Crystal; Space group; Case; lab value; Functional; Result
RuCoCuAl; P4mm; +4.5% shear strain between [001] and [110]; -; rev-vdW-DF2; net spin moment 0.37 μ_B/atom
tetragonal hafnia; -; -; HfO2 (phase not stated): band gap = 5.8 eV (approximate); r²SCAN0; computed electronic band gap 7.49 eV
Y2OsPt3Si4; P-4m2; +2.4% biaxial strain in the (001) plane, other dimensions held; -; HISS+SOC; density of states within about 0.2 eV of the Fermi energy 0.230 states/eV per atom
δ′-dititanium nitride; -; uniaxial strain ∥ [001]: -1.2%; -; PET-MAD-S 1.6 (machine-learned potential); "E(ε) − E(0) 1.584 meV atom⁻¹; uniaxial tensile stress (negative in compression) -3.241 GPa"
Ni9ScY2; R-3m; under 1.5 GPa pressure; -; BEEF-vdW; "density of states within about 0.4 eV of the Fermi energy 0.969 states/eV per atom; spin polarization P close to the Fermi level -5.64 %; largest on-site spin moment 0.072 Bohr magnetons"
PN2Cl5; P1; -; -; DD-RSH-CAM; computed electronic band gap 6.68 eV
Hg2GeSe4; I-42m; -; -; PET-OMAD-S (machine-learned potential); E_form -0.22 eV/atom
Bi4SeTe5; Imm2; -; -; HSE06; computed electronic band gap 0.00 eV